Simulation summary

Mg2Ga6Sn in Imm2, #44 was studied in r2SCAN meta-GGA, where its spectral width of the indefinite-permittivity range equals 0.00 eV and its mean ε2 over 800–2500 nm (interband only, no Drude term) equals 66.

PdRhTe6 in R-3, #148 was studied in r2SCAN+rVV10, where its spectral width of the indefinite-permittivity range equals 0.00 eV and its mean ε2 over 800–2500 nm (interband only, no Drude term) equals 53.

LaPt2Zn in Pmmn, #59 was studied in r2SCAN meta-GGA, where its spectral width of the indefinite-permittivity range equals 0.31 eV and its mean ε2 over 800–2500 nm (interband only, no Drude term) equals 25.

Within r2SCAN meta-GGA, Mg4AuIn3 in P4/mmm, #123 is found to have a spectral width of the indefinite-permittivity range of 0.00 eV and a mean ε2 over 800–2500 nm (interband only, no Drude term) of 35.